ordered Ga0.5Al0.5P in P3m1 by BLYP -> hole mass (harmonic mean over directions) 0.279 m_e
LaCuPCl in R3m by DFT-PBE -> hole mass (harmonic mean over directions) 1.621 m_e
gamma-trisilicon tetranitride in Fd-3m, +2.4% biaxial strain in the (001) plane, other dimensions held by DFT-PBEsol (remark: doubtful) -> hole mass (harmonic mean over directions) 0.798 m_e
ordered CuIn0.5Al0.5O2 in P-6m2, at 4 GPa by PBE+D3 (remark: doubtful: the differences between the cells may be largely numerical noise or rounding) -> hole mass (harmonic mean over directions) 1.521 m_e
barium cadmium tantalate in P-3m1 by DFT-PBE (remark: doubtful) -> hole mass (harmonic mean over directions) 1.374 m_e
ordered Sn0.1Si0.4Ge0.5 in Cm by DFT-PBE -> hole mass (harmonic mean over directions) 0.093 m_e
HfZr2SiO8 in Amm2, on the lattice of HfZr2GeO8 by r2SCAN+rVV10 -> hole mass (harmonic mean over directions) 3.197 m_e
WMo3S4Se4 in Cm, +1.5% uniaxial strain along [001] by PBE+D3(BJ) -> hole mass (harmonic mean over directions) 0.782 m_e, energy relative to the unstrained cell 2.467 meV/atom, uniaxial stress, positive in tension 2.804 GPa
β-caesium chloride by DFT (r2SCAN) (remark: doubtful) -> hole mass (harmonic mean over directions) 2.135 m_e
SiO2 in P6222 by AM05 (remark: doubtful) -> hole mass (harmonic mean over directions) 2.563 m_e
AlGaHfMoO8 in Cm, +1.2% biaxial strain in the (010) plane by DFT (r2SCAN) (remark: doubtful) -> hole mass (harmonic mean over directions) 6.968 m_e
elpasolite (dipotassium sodium aluminum hexafluoride), +1% biaxial strain in the (111) plane by DFT-PBE (remark: doubtful) -> hole mass (harmonic mean over directions) 4.139 m_e
CdZnSnO4 in Pmma, -1.6% biaxial strain in the (001) plane by DFT-PBE (remark: doubtful) -> hole mass (harmonic mean over directions) 3.008 m_e
Sn4S5Se3 in P3m1, +0.8% biaxial strain in the (0001) plane by PBE+D3(BJ) (remark: doubtful) -> hole mass (harmonic mean over directions) 0.653 m_e
SnCaHf2O6 in Amm2 by vdW-DF (remark: doubtful) -> hole mass (harmonic mean over directions) 1.727 m_e
CsPbCl2Br perovskite in P4/mmm by DFT (LDA) -> hole mass (harmonic mean over directions) 0.195 m_e
BaPbTi2O6 in Pmm2, +3% biaxial strain in the (001) plane by DFT-PBEsol -> hole mass (harmonic mean over directions) 0.898 m_e, energy relative to the unstrained cell 17.10 meV/atom, mean in-plane stress, positive in tension 7.336 GPa
BeZn3S3Se in P3m1 by DFT-PBEsol -> hole mass (harmonic mean over directions) 0.432 m_e, shear modulus (Hill average) 35.92 GPa, Young's modulus (Hill average) 93.37 GPa, elastic constant C11 124.0 GPa, elastic constant C12 56.05 GPa
GeHf5N8 in F-43m by DFT-PBE (remark: doubtful) -> hole mass (harmonic mean over directions) 0.695 m_e
Cs3RbPt2Cl12 in P-4m2, +4.5% shear strain between [001] and [100] by DFT-PBEsol (remark: doubtful) -> hole mass (harmonic mean over directions) 3.546 m_e
InMnCl3 in R3m by DFT-PBE (remark: not the ground state; doubtful) -> hole mass (harmonic mean over directions) 0.562 m_e
alpha-PbO2-type titania, +1% uniaxial strain along [001] by DFT (LDA) -> hole mass (harmonic mean over directions) 1.380 m_e, energy relative to the unstrained cell 0.788 meV/atom, uniaxial stress, positive in tension 2.781 GPa; vs measured: unstrained TiO2 (anatase, I41/amd): hole mass 0.8 m_e
ordered Sn0.25Ge0.25Si0.5O2 in P3m1 by DFT-PBEsol (remark: doubtful) -> hole mass (harmonic mean over directions) 2.405 m_e
ordered Sn0.2Si0.8C in Imm2, +0.5% biaxial strain in the (001) plane by GFN1-xTB (tight binding) (remark: doubtful) -> hole mass (harmonic mean over directions) 0.822 m_e